First-principles data

transition-state theory on r²SCAN+rVV10 run on a-SiO2 (4.1 OH/nm²), reaction Ru(PhEt)(Et-chd) → Ru(PhEt)* + Et-chd (Ru(PhEt)(Et-chd) = (1-ethyl-1,4-cyclohexadiene)(ethylbenzene)ruthenium) at a full inhibitor layer of butylphosphonic acid (bound by BuPO3H2 + OH* → PC4H10O3* + H2O; 3.4 per nm²), less one molecule per cell,, 1.45 nm² supercell, gas pressure 10 Pa (remark: not checked against measurements; from a constrained structure, not a true saddle; one patch of a glass that a learned potential made; the constraint may raise the top; the separated products may be too high; the slab has a lower form; the true top may be higher; with estimated vibrations) finished: log10 of the net turnover frequency in s⁻¹ at 150 °C, neglecting competing reactions = -29.2, log10 of the net turnover frequency in s⁻¹ at 250 °C, neglecting competing reactions = -24.0, log10 of the net turnover frequency in s⁻¹ at 350 °C, neglecting competing reactions = -20.5